DFT results

| crystal | space group | theory | remark | result |
|---|---|---|---|---|
| TlAg2RuCl8 | P2/m | r²SCAN+rVV10 | - | average Bader charge of Tl 1.28 e; average Bader charge of Ag 0.67 e; average Bader charge of Ru 1.24 e; average Bader charge of Cl -0.48 e |
| KPm2AgS4 | Cmcm | r²SCAN+rVV10 | 4f levels left out | E_hull 9 meV per atom; ρ 4.70 g/cc |
| Li2CdSn | F-43m | r²SCAN | - | formation energy from the elements -0.4 eV per atom |
| Tl2RuBrCl5 | Fmm2 | r²SCAN+rVV10 shifted to the HSE06 gap | - | computed absorption edge offset above Eg 0.08 eV; lowest photon energy with direct absorption coefficient α_dir ≥ 10 μm⁻¹ 2.46 eV; coefficient of direct absorption for 589 nm light 4.3 per μm; ideal solar conversion efficiency of a 0.5 micron thick PV cell without phonon-assisted absorption 20.9 % |